Computed values

Q: What does r²SCAN+SOC give for Al2N4ScY (R3m, #160)?
A: The formation energy is -1.55 eV per atom.

Q: What does DFT-HSE06 give for Au2Ga2Sn(0001) (P63/mmc, #194) (d_slab = 12.8 Å) (remark: doubtful: it includes the strain energy of another functional's geometry)?
A: The surface formation energy is 0.81 J/m^2.

Q: What does DFT-HSE06 give for Ag6InSn (P-6m2, #187)?
A: The D(E) averaged from about 0.4 eV below to about 0.4 eV above EF is 0.250 states/eV per atom.

Q: What does MACE-MPA-0 (machine-learned potential) give for the (001) surface of HfVO4 (Pmmm) (10.0 Å film)?
A: The surface formation energy is 0.41 J/m^2.